ThC₇ (space group C2/m, no. 12) by r²SCAN => net magnetic moment μ 0.0 μB/atom
RaBiO₃ (space group Fm3̄m, no. 225) by r²SCAN => calculated band-gap energy 0.0 eV